Calculated properties

r²SCAN gives Sn₉Si₃O₁₆ (space group C222) ((001)-plane biaxial strain: -3%) (remark: doubtful) an electron effective mass of 0.47 m_0.

PBE+D3(BJ) predicts that Al₂S₃ (space group P-3m1) has an incompressibility of 47 GPa.

GGA-PBEsol gives MgCd2Zn3O6 (space group R3) a calculated lowest direct band-gap energy E_dir of 0.477 eV.

r²SCAN gives MnRhNiSn (space group F-43m) (under 20 GPa pressure) a net magnetization of 1.13 μB per atom. In the lab, MnRhNiSn (L2_1 Heusler, Fm-3m) at ambient pressure shows a saturation moment per atom of 1.01 μB.

GGA-PBEsol predicts that Tl (space group P6₃/mmc) ((0001)-plane biaxial strain: -0.5%) (remark: doubtful: the k-mesh, or the interpolation on it, may be too coarse) has a frequency of the lowest Γ-point optical mode (negative values denote imaginary frequencies) of 31.27 1/cm.

PET-OMat-S (machine-learned potential) gives NbWV₂O₈ (space group P2/m) (-1% strain applied along the [100] axis) (remark: doubtful: it relaxed to a cell whose proportions differ from the given one's by over 8%) a total energy per atom referenced to zero strain of 0.465 meV/atom and a uniaxial stress σ (positive in tension) of -1.281 GPa.

PET-OMat-S (machine-learned potential) gives Si2N2O (space group Cmc21) (-2% uniaxial strain along [100]) (remark: without LO-TO splitting) a highest phonon wavenumber at q = 0 (without LO–TO splitting) of 1068 1/cm.

DFT-LDA predicts that In₂GaP₃ (space group P3m1) (-0.75% strain applied along the [0001] axis) has a calculated energy gap of 0.56 eV.

r²SCAN gives MgCd₂SeTe₂ (space group P3m1) a frequency of the lowest Γ-point optical mode (negative values denote imaginary frequencies) of 27.62 1/cm.

rigid-ion Morse (force field) gives Mg₃ZnO₄ (space group Pm-3m) a total energy with respect to the P4/mmm structure of 0.59 meV/atom.

GGA-PBE gives Ba₂SrSi₆N₂O₁₂ (space group P3) a calculated lowest direct band-gap energy E_dir of 5.052 eV.

GGA-PBEsol gives ZrPtGe2 (space group Pmn21) an average DOS within approximately ±0.2 eV of the Fermi level of 0.393 states/eV per atom.